Computed values

Q: What does DFT-HSE06 give for Rb4ZnCdGeSn (Cm)?
A: The calculated E<sub>g</sub>^dir is 0.817 eV.